Calculated properties

h-BN (P63/mmc), vacancy of N next to interstitial H, at the measured lattice, charge 0, Cs symmetry; HSE06 hybrid DFT; length of the defect's H-B bond 1.179 Å